First-principles data

crystal, space group, system, functional, result
ZrPdTe4, P2/m, -, revTPSS, density of states within about 0.2 eV of the Fermi level 0.527 states/eV per atom
Ag₂ZnSiS₄, "P3̄m1, no. 164", -, LDA, density of states within about 0.2 eV of the Fermi level 0.387 states/eV per atom
Ti₃Nb₂Ru₅, "P2/m, no. 10", "+1.6% uniaxial strain along [100], other dimensions held", GGA-PBEsol, "density of states within about 0.2 eV of the Fermi level 0.698 states/eV per atom; energy relative to the unstrained cell 3.741 meV/atom; uniaxial stress, positive in tension 5.716 GPa"
NbZrO₄, "P4̄m2, no. 115", -, SCAN, density of states within about 0.2 eV of the Fermi level 0.650 states/eV per atom
Be₃TlPBi₂, "P6̄m2, no. 187", -, LAK, density of states within about 0.2 eV of the Fermi level 0.346 states/eV per atom
MnCoNi₄Al₄, "P4mm, no. 99", +2% biaxial strain in the (001) plane, LDA, density of states within about 0.2 eV of the Fermi level 0.551 states/eV per atom; spin polarisation near the Fermi level 3.16 %; largest spin moment on one atom 3.103 μB
Ti5Nb, Pmmm, +2.4% biaxial strain in the (010) plane, r²SCAN, density of states within about 0.2 eV of the Fermi level 1.648 states/eV per atom
Ni₄MgGe, "P6̄m2, no. 187", -, GGA-PBE, density of states within about 0.2 eV of the Fermi level 0.627 states/eV per atom
SnSi₃C₂Ge₂, "Cm, no. 8", -, GGA-PBEsol, density of states within about 0.2 eV of the Fermi level 0.106 states/eV per atom
V₂S₅, "Cmmm, no. 65", -, WC, density of states within about 0.2 eV of the Fermi level 0.525 states/eV per atom; spin polarisation near the Fermi level 16.90 %; largest spin moment on one atom 0.562 μB
LiAu₃, "I4/mmm, no. 139", +2.25% biaxial strain in the (001) plane, revTPSS, density of states within about 0.2 eV of the Fermi level 0.271 states/eV per atom; mean Fermi velocity 10.18 10⁵ m/s
Heusler Ni₂MnSn, "Fm3̄m, no. 225", -, GGA-PBEsol, density of states within about 0.2 eV of the Fermi level 0.643 states/eV per atom; mean Fermi velocity 4.532 10⁵ m/s; spin polarisation near the Fermi level -25.50 %; largest spin moment on one atom 3.549 μB
ordered Zr₀.₅Ti₀.₅N, "P4/mmm, no. 123", -, RPBE, density of states within about 0.2 eV of the Fermi level 0.435 states/eV per atom; mean Fermi velocity 6.992 10⁵ m/s
Zr₆MnTe₂, "P6̄2m, no. 189", -, LDA, density of states within about 0.2 eV of the Fermi level 0.835 states/eV per atom; spin polarisation near the Fermi level -15.65 %; largest spin moment on one atom 1.618 μB
B2 CaHg, -, -, GGA-PBEsol, density of states within about 0.2 eV of the Fermi level 0.560 states/eV per atom; mean Fermi velocity 7.956 10⁵ m/s; shear modulus (Hill average) 23.17 GPa; Young's modulus (Hill average) 58.73 GPa; elastic constant C11 61.35 GPa; elastic constant C12 32.40 GPa
CdTiH₃F₃, "Pmmm, no. 47", -, GGA-PBE, density of states within about 0.2 eV of the Fermi level 0.121 states/eV per atom; spin polarisation near the Fermi level 69.69 %; largest spin moment on one atom 0.370 μB
ordered W₀.₅Mo₀.₅Co₃, "P6̄m2, no. 187", "+1% biaxial strain in the (0001) plane, other dimensions held", GGA-PBEsol, "density of states within about 0.2 eV of the Fermi level 0.751 states/eV per atom; spin polarisation near the Fermi level -8.62 %; largest spin moment on one atom 0.350 μB; energy relative to the unstrained cell 4.376 meV/atom; mean in-plane stress, positive in tension 6.807 GPa"
NbRu, P4/mmm, +1.2% uniaxial strain along [110], GGA-PBE, "density of states within about 0.2 eV of the Fermi level 1.205 states/eV per atom; mean Fermi velocity 4.451 10⁵ m/s; uniaxial stress, positive in tension 1.798 GPa"
CaHfAs₂, "R3̄m, no. 166", "+1% biaxial strain in the (0001) plane, other dimensions held", rev-vdW-DF2, "density of states within about 0.2 eV of the Fermi level 0.138 states/eV per atom; energy relative to the unstrained cell 2.496 meV/atom; mean in-plane stress, positive in tension 1.710 GPa"
NbWS₄, -, 2D form, LDA, density of states within about 0.2 eV of the Fermi level 0.454 states/eV per atom
NbSnS₂Se₂, "P2/m, no. 10", -0.8% biaxial strain in the (100) plane, LDA, "density of states within about 0.2 eV of the Fermi level 0.468 states/eV per atom; mean in-plane stress, positive in tension -0.905 GPa"
VTaO₄, "Cmmm, no. 65", at 5 GPa, PW91, density of states within about 0.2 eV of the Fermi level 0.531 states/eV per atom; spin polarisation near the Fermi level 95.31 %; largest spin moment on one atom 1.753 μB
NbCo₂, "Fd3̄m, no. 227", -, LAK, density of states within about 0.2 eV of the Fermi level 1.376 states/eV per atom
Ni2CuSn, Fm-3m, -, GGA-PBEsol, density of states within about 0.2 eV of the Fermi level 0.552 states/eV per atom; mean Fermi velocity 6.091 10⁵ m/s